Computed values

When tetragonal CaMgPd2 in P4/mmm, no. 123 is calculated with phonons alone in PBEsol, at 300 K, the electron mean free path λ (300 K) is 20.8 nm.
When monoclinic K7AuC58 in P2/m, no. 10 (wavelength: 633, thickness: 10) is calculated with r2SCAN, for the best-conducting or the mean polarisation, the lowest plasmon energy (best-conducting or mean polarization) is 2.01 eV.
We ran r²SCAN on tetragonal Ti2Be in I4/mcm, no. 140 and found that its average volume per atom is 14 A^3/atom.
We ran r2SCAN+rVV10 on tetragonal Rb3In10 in I4/mmm, no. 139 and found that its magnetic moment per atom is 0.0 Bohr magnetons per atom.
When CsSnBr3 in I4/mcm is calculated with r2SCAN+rVV10, the density is 4.29 g/cm³, the energy above the convex hull of competing phases is 1 meV/atom and the cohesive energy per atom is 3.09 eV per atom.
When triclinic (N2O4)(Br2) in P-1, no. 2 is calculated with r2SCAN+D4, the magnetic moment per atom is 0.0 Bohr magnetons per atom.
We ran r²SCAN on SrSmO(BO3) in P-6m2 and found that its density is 5.26 g/cm³.
When cubic CaTaN2 in Fd-3m, no. 227 is calculated with r²SCAN, the average volume per atom is 12 A^3/atom.